Computed values

r2SCAN+rVV10 predicts that Zr2TiS3Br3 [Pmmn, No. 59] (wavelength: 633, thickness: 10) has a minimum principal-axis plasma energy ħω_p,min of 0.39 eV, an ω_p,mid/ω_p,max (principal values) of 0.66, a width of the transparency window above the lowest plasmon of 0.21 eV, a reflectance (633 nm) of 26 %, a Q_LSP (−ε′/ε″) at 633 nm of 0.00 and a CIELAB lightness of 51. Boltzmann equation in the hybrid HSE06 gives CuCmO2 [R-3m, No. 166] (temperature: 300, grain: 50) a phonon ⟨Γ/ω⟩ at room temperature (HSE06, BTE) of 3.08 % and a wave-like tunneling fraction of κ_L at room temperature from the Boltzmann transport equation with HSE06 of 0.97 %. r2SCAN, from the Fermi surface gives Lu2CO [P4/mmm, No. 123] a direction-averaged plasma frequency of 2.86 eV. r2SCAN meta-GGA predicts that Mg2Mn3O8 [R-3m, No. 166] (temperature: 300) (remark: without scattering by spins) has a max. principal κ_L (300 K, BTE, r2SCAN) of 25.80 W/(m K), a mean κ_lat at room temperature with no phonon–isotope scattering (r2SCAN phonon BTE) of 22.62 W/(m K), an a-axis lattice thermal conductivity at room temperature (r2SCAN, phonon BTE) of 25.80 W/(m K), a lattice thermal conductivity along the b axis at room temperature (BTE, r2SCAN) of 25.80 W/(m K) and a κ_L along c at room temperature (r2SCAN-BTE) of 15.90 W/(m K). r2SCAN meta-GGA predicts that the (213) CaAg2Si2 surface [I4/mmm, No. 139] has an E_vac − E_F of 3.87 eV. r2SCAN meta-GGA predicts that CaGa2Al2Ti5N10 [P3m1, No. 156] has a shear modulus of elasticity of 141 GPa and an E-modulus of 351 GPa. r2SCAN+rVV10 predicts that the (001) β-germanium(IV) sulfide surface [P2_1/c, No. 14] has an ionisation energy of 6.74 eV. r2SCAN meta-GGA gives In2Ti5O12 [C2/m] a cell volume per atom of 12.7 Å³/atom. r2SCAN meta-GGA gives the (111) surface of BeGeP2 [I-42d] (remark: may be polar) a surface energy σ of 1.29 J m-2. r2SCAN+rVV10 predicts that InSn4Sb7 [P-3m1] has an ω_p,mid/ω_p,max (principal values) of 1, a total solar absorptance of a smooth, flat surface of 16 %, a visible light transmittance of a film 10 nm thick of 14 %, a Q_LSP (−ε′/ε″) at 633 nm of 1.48, a reflectance (633 nm) of 84 % and a variation of reflectance R with polarisation at 633 nm of 1 points. r2SCAN+rVV10 gives CaYBiTe2 [P4/nmm, No. 129] a ρ_calc of 6.47 g/cm3, an energy relative to competing phases of 48 meV/atom, a cohesive energy of 4.27 eV/atom and a DOS at E_F of 0.05 per eV per atom. r2SCAN meta-GGA predicts that AgMn4O8 [P2/m] has a shear modulus of elasticity of 57 GPa and an E-modulus of 151 GPa.